First-principles data

RP Sr2TiO4, (001) film at +3% biaxial strain, space group Aea2, the ideal Ruddlesden-Popper cell's axes a ≤ b, single domain at 0 K and fixed strain by LDA (remark: the same calculation in r2SCAN+rVV10 missed its lab check; functionals give different space groups; the cell is polar, so this may be a frozen ferroelectric's response) → mean zero-frequency dielectric permittivity ε(0) 67.6, out-of-plane static dielectric constant 15.9, static dielectric constant along a 93.4, static dielectric tensor component ε_bb 93.4, static permittivity parallel to the c axis 15.9
rutile modification of TiO2, (001) film at -3% biaxial strain, space group P42/mnm, the ideal rutile cell's axes a ≤ b, single domain at 0 K and fixed strain by PBEsol (remark: the same calculation in r2SCAN+rVV10 missed its lab check; undoped rutile TiO2 comes out much too soft) → mean zero-frequency dielectric permittivity ε(0) 259, out-of-plane static dielectric constant 376, static dielectric constant along a 201, static dielectric tensor component ε_bb 201, static permittivity parallel to the c axis 376
Ruddlesden-Popper Sr2TiO4 with 2 Sn for Ti in 4 formula units, lowest arrangement found, stress-free, space group P21/c, the ideal Ruddlesden-Popper cell's axes a ≤ b, single domain at 0 K and fixed strain by PBEsol (remark: the same calculation in r2SCAN+rVV10 missed its lab check) → mean zero-frequency dielectric permittivity ε(0) 24.4, static dielectric constant along a 28.2, static dielectric tensor component ε_bb 28.2, static permittivity parallel to the c axis 16.9
perovskite-structured LaLuO3, (001) film at -2% biaxial strain, space group P21/m, pseudocubic axes a ≤ b, single domain at 0 K and fixed strain by r²SCAN+rVV10 with PBEsol's Born charges and ε∞ (remark: not checked against measurements) → mean zero-frequency dielectric permittivity ε(0) 28.1, out-of-plane static dielectric constant 31.3, static dielectric constant along a 23.0, static dielectric tensor component ε_bb 30.2, static permittivity parallel to the c axis 31.2
(Sc, Li) co-doped rutile TiO2 (2 Ti-site Sc and 2 interstitial Li in 8 f.u.), lowest arrangement found, stress-free, space group C2, the ideal rutile cell's axes a ≤ b, single domain at 0 K and fixed strain by LDA (remark: the same calculation in r2SCAN+rVV10 missed its lab check; the cell is polar, so this may be a frozen ferroelectric's response; undoped rutile TiO2 comes out much too soft) → mean zero-frequency dielectric permittivity ε(0) 55.0, static dielectric constant along a 38.6, static dielectric tensor component ε_bb 46.2, static permittivity parallel to the c axis 80.3
Sn-doped m-HfO2 (P21/c), 6.25 cat% Sn, stress-free, one quasi-random Hf30Sn2O64 cell by HSE06 → average clamped static dielectric constant 17.1, lowest principal static dielectric constant at constant strain 14.3, intermediate principal low-frequency dielectric constant at constant strain, ionic plus electronic 17.6, greatest principal value of the static relative permittivity tensor at zero strain change 19.4
monoclinic P21/c-phase HfO2 containing Si on 6.25% of the cation sites, with the dopants filling one cation plane and then the adjacent one, normal to the polar phase's c axis, stress-free, Hf30Si2O64 cell by r²SCAN+rVV10 → average clamped static dielectric constant 17.0, lowest principal static dielectric constant at constant strain 14.4, intermediate principal low-frequency dielectric constant at constant strain, ionic plus electronic 17.2, greatest principal value of the static relative permittivity tensor at zero strain change 19.6
cation–anion codoped Pca2₁ HfO2 (Sc on 6.25% of cation sites, F on 3.12% of anion sites), stress-free, one quasi-random Hf30Sc2O62F2 cell by HSE06 → average clamped static dielectric constant 20.3, clamped static relative permittivity along a (long axis) 18.1, static dielectric constant along b at fixed strain 21.6, ε_cc(0) at fixed strain, c being the polar axis 21.4
Zr-doped m-HfO2 (P21/c), 75 cat% Zr, stress-free, one quasi-random Zr24Hf8O64 cell by HSE06 → average clamped static dielectric constant 18.6, lowest principal static dielectric constant at constant strain 15.7, intermediate principal low-frequency dielectric constant at constant strain, ionic plus electronic 19.2, greatest principal value of the static relative permittivity tensor at zero strain change 21.0
gallium and niobium co-doped tetragonal-phase ZrO2 (P42/nmc), at 3.12% and 3.12% of cation sites, respectively, stress-free, one quasi-random Zr30GaNbO64 cell by r²SCAN+rVV10 (remark: this method missed its lab check) → average clamped static dielectric constant 50.5, lowest principal static dielectric constant at constant strain 18.4, intermediate principal low-frequency dielectric constant at constant strain, ionic plus electronic 65.9, greatest principal value of the static relative permittivity tensor at zero strain change 67.1
Hf0.5Zr0.5O2 (Pca2₁) doped with Ti at 6.25% of the cation sublattice, (001) film at +1% biaxial strain, one quasi-random Hf15Zr15Ti2O64 cell by r²SCAN+rVV10 (remark: not checked against measurements) → average clamped static dielectric constant 26.4, static dielectric constant normal to the film at fixed strain 27.9, mean optical dielectric constant 5.00, clamped static relative permittivity along a (long axis) 22.1, static dielectric constant along b at fixed strain 29.2, ε_cc(0) at fixed strain, c being the polar axis 27.9
Hf0.5Zr0.5O2 (polar orthorhombic Pca2₁) doped with Y on 6.25% of the cation sublattice and charge-balanced by vacancies on 1.56% of O sites, stress-free, one quasi-random Hf15Zr15Y2O63 cell by PBEsol → average clamped static dielectric constant 24.2, clamped static relative permittivity along a (long axis) 21.1, static dielectric constant along b at fixed strain 25.9, ε_cc(0) at fixed strain, c being the polar axis 25.5